r²SCAN gives Pt4AuCu (110) (P4/mmm) (film 7.8 angstroms in thickness) a workfunction of 5.5 eV.
r2SCAN+SOC predicts that Pt2Cu (I4/mmm) has a formation energy per atom of -0.1 eV per atom.
r²SCAN predicts that Pd substituting for Mn in AlB2-type MnB2 (P6/mmm) (1 in 8) (remark: not the ground state) has an electronic DOS in a window of about ±0.4 eV centered on the Fermi energy of 0.387 states/eV per atom, a spin polarization near the Fermi level of 55.79 %, a total spin magnetic moment of the cell of 21.1 Bohr magnetons and a maximum local spin moment of 3.182 Bohr magnetons.
HISS+SOC gives Cu2InGaSe2Te2 (100) (C2) (film 5.9 angstroms in thickness) a calculated bandgap energy of 1.9 eV.
r²SCAN predicts that a neutral bismuth-site vacancy (10-fold site) in YRh2Bi2 (Pmmn) (relative to the pure elements, supercell of 30 atoms) has an E_form of 1.1 eV.
r²SCAN predicts that CsNiC2N2Br (I4/mmm) has a cell volume per atom of 21 Å3/atom.
r²SCAN gives a neutral O vacancy (next to 1 Nb and 1 Ti) in K3TiNb2O9 (P-3m1) (30-atom cell, from the pure elements) (remark: doubtful) an E_form of -0.5 eV.
PBEsol gives Au3Ag9Sn4 (P3m1) an electronic DOS in a window of about ±0.4 eV centered on the Fermi energy of 0.340 states/eV per atom.
PBEsol gives SrMnNiGe2 (I-4m2) a polycrystalline transverse sound velocity of 2.598 km/s and a Debye temperature from elastic constants of 328.8 K.
r2SCAN+SOC predicts that PtAu (100) (Cmmm) (film 6.9 angstroms in thickness) has a workfunction of 4.9 eV.
OFR2 predicts that MgAg3Ga3 (R-3) (remark: doubtful: it includes the strain energy of another functional's geometry) has a formation energy per atom of 0.0 eV per atom.
r2SCAN+rVV10 predicts that Ge2BiSb3Te8 (Cm) has a cell parameter a of 7.382 Å, a unit cell dimension b of 4.262 Å and a lattice constant c of 28.15 Å.
When GaP (F-43m) is measured, the surface energy is 0.94 J/m² ((110) face, fracture energy, fracture experiments). PET-MAD-S 1.6 (machine-learned potential) predicts that the (0001) surface of GaP (gallium(III) phosphide) (R-3m) (film 12.7 angstroms in thickness) has a surface formation energy of 1.5 J m-2.
PBEsol predicts that Pd4Te (110) (P-421c) (film 15.2 angstroms in thickness) has a workfunction of 4.6 eV.
AM05 predicts that a neutral C interstitial in TiCo2NiSi2 (P21/m) (24-atom cell) has an electronic DOS in a window of about ±0.4 eV centered on the Fermi energy of 0.619 states/eV per atom.
optB86b-vdW predicts that HfZrCoSi2 (I-4m2) has a net magnetic moment μ of 0.2 Bohr magnetons per atom.